InGaS2 in P63mc (+3% biaxial strain in the (0001) plane, other dimensions held) was studied in r²SCAN+D3(BJ), where its harmonic mean of the directional hole effective masses equals 0.400 mₑ, its elastic strain energy equals 15.19 meV/atom and its avg. in-plane stress (+ = tension) equals 3.308 GPa. A sheet of BiSbSe3 (+1.2% equibiaxial in-plane strain) was studied in HSE03, where its calculated Eg equals 0.91 eV. TaNiAl in Cmmm was studied in DFT-PBEsol, where its average DOS within approximately ±0.2 eV of the Fermi level equals 0.781 states/eV per atom. Si2SnGe in P31m (-3% biaxial strain in the (0001) plane) was studied in DFT (r2SCAN), where its atomic volume equals 22.9 Å³ per atom.